crystal & case & method & remark & mean Bader charge per cation in cation plane 1 [e] & mean Bader charge per cation in cation plane 2 [e] & mean Bader charge per cation in cation plane 3 [e] & mean Bader charge per cation in cation plane 4 [e] & mean Bader charge per cation in cation plane 5 [e] & mean Bader charge per cation in cation plane 6 [e] \\
\hline
wurtzite ZnO(0001) capacitor with Zr(0001) electrodes under short-circuit boundary conditions & 8 cation planes thick, hcp Zr strained to fit the film, single domain, planes counted from the interface that the polarization points away from & r²SCAN+rVV10 & not checked against measurements; an interface reacted & 0.30 & 1.26 & 1.27 & 1.27 & 1.26 & 1.27 \\
a shorted capacitor of polar (Pca21) Hf0.5Zr0.5O2 (001) between Ag(111) electrodes & 8 cation planes thick, ordered alloy, fcc Ag strained to fit the film, abrupt single-domain model, polarization counted from cubic fluorite, polarized from bottom to top, with one O moved from the film's outermost layer into the electrode at the top interface, one per 79 Å², neutral cell, planes counted from the interface that the polarization points away from & r²SCAN+rVV10 & not checked against measurements & 2.58 & 2.66 & 2.67 & 2.67 & 2.67 & 2.67 \\
SrRuO$_{3}$/t-PbTiO$_{3}$ (P4mm)/SrRuO$_{3}$ (001) junction with SrO-terminated electrodes at zero bias (short circuit) & 17 cation planes thick, ending in TiO2, cubic perovskite SrRuO3 strained to fit the film, abrupt single-domain model, with Nb in place of all the outermost cations at its top interface, polarized away from the top interface, reached by spontaneous reversal from the opposite polarity, planes counted from the interface that the polarization points away from & r²SCAN+rVV10 & not checked against measurements & 2.85 & 1.43 & 2.30 & 1.43 & 2.29 & 1.43 \\
wurtzite Al$_{0.86}$Sc$_{0.14}$N(0001) sandwiched between short-circuited Mo-terminated MoN(0001) electrodes & 8 cation planes thick, ordered alloy with zigzag chains of the rarer cation, NiAs-type MoN strained to fit the film, abrupt single-domain model, planes counted from the interface that the polarization points away from & r²SCAN+rVV10 & not checked against measurements & 2.30 & 2.32 & 2.32 & 2.32 & 2.32 & 2.32 \\
TiN/Al$_{0.67}$Sc$_{0.33}$N/TiN stack in short circuit ((0001)-oriented wurtzite film, Ti-terminated (111) electrodes) & 8 cation planes thick, ordered alloy with zigzag chains of the rarer cation, rock-salt TiN strained to fit the film, abrupt single-domain model, with Ru in place of the metal of the electrode's first plane at its top interface, polarized away from the top interface, planes counted from the interface that the polarization points away from & r²SCAN+rVV10 & not checked against measurements; the electrode is strained by up to 5.6%; an electrode reconstructed & 2.22 & 2.23 & 2.23 & 2.23 & 2.23 & 2.23 \\
(001)-oriented polar orthorhombic Hf$_{0.5}$Zr$_{0.5}$O$_{2}$ film (space group Pca2_1) between two short-circuited RuAl(110) electrodes & 8 cation planes thick, ordered alloy, CsCl-type RuAl strained to fit the film, abrupt single-domain model, polarization counted from cubic fluorite, with 1/2 O added and 1/2 H added for each outermost cation at its top interface, polarized toward the top interface, planes counted from the interface that the polarization points away from & r²SCAN+rVV10 & not checked against measurements & 2.50 & 2.67 & 2.67 & 2.67 & 2.67 & 2.67 \\
short-circuited Re(0001)/ZrO$_{2}$(111)/Re(0001) capacitor with a polar Pca2_1 film & 6 cation planes thick, hcp Re strained to fit the film, abrupt single-domain model, polarization counted from cubic fluorite, planes counted from the interface that the polarization points away from & r²SCAN+rVV10 & not checked against measurements & 2.57 & 2.68 & 2.68 & 2.68 & 2.68 & 2.46 \\
short-circuited IrO$_{2}$(100)/Pca2_1-Hf$_{0.5}$Zr$_{0.5}$O$_{2}$(001)/IrO$_{2}$(100) heterostructure with each electrode terminated by its O plane & 8 cation planes thick, ordered alloy, rutile IrO2 strained to fit the film, abrupt single-domain model, polarization counted from cubic fluorite, with 1 O removed for each outermost cation at its top interface, polarized away from the top interface, planes counted from the interface that the polarization points away from & r²SCAN+rVV10 & not checked against measurements; an electrode reconstructed & 2.53 & 2.67 & 2.67 & 2.67 & 2.67 & 2.67 \\
ZrN/Ga$_{0.67}$Sc$_{0.33}$N/ZrN stack in short circuit ((0001)-oriented wurtzite film, Zr-terminated (111) electrodes) & 8 cation planes thick, ordered alloy with zigzag chains of the rarer cation, rock-salt ZrN strained to fit the film, single domain, planes counted from the interface that the polarization points away from & r²SCAN+rVV10 & not checked against measurements; an interface reacted & 1.55 & 1.67 & 1.69 & 1.70 & 1.70 & 1.69 \\
w-AlN(0001) capacitor (Al(111) electrodes, shorted, V = 0) & 8 cation planes thick, fcc Al strained to fit the film, abrupt single-domain model, polarized from bottom to top, with one N vacancy in the layer of cation plane 6 from the bottom, one per 58 Å², neutral cell, planes counted from the interface that the polarization points away from & r²SCAN+rVV10 & not checked against measurements; an electrode reconstructed & 2.40 & 2.40 & 2.40 & 2.40 & 2.35 & 2.20 \\